First-principles data

a-SiO₂ functionalized with OH at 4.1 groups/nm², Cl atom (in Cl2HOSi; bonded to Si; one of 2 alike) of the adsorbed product of the step O-SiCl3* + H2O → O-SiCl2(OH)* + HCl (earlier: SiCl4 binds at O-H and loses Cl as HCl), areal coverage of 0.69 per square nanometer | r2SCAN on r2SCAN+rVV10 geometries (remark: one small patch, and a learned potential made the glass; the surface is metastable, as it has a lower form; the product may have lower forms) | ground-state partial charge on Cl from Bader analysis: -0.74 e | QTAIM charge of Cl in the presence of the core hole, including the hole's charge: 0.06 e | core-hole-induced increase in the adsorbate's Bader electron count (overestimates CT): 0.09 | range of initial-state Cl 2p3/2 core-level shifts among like atoms (max − min): 0.30 eV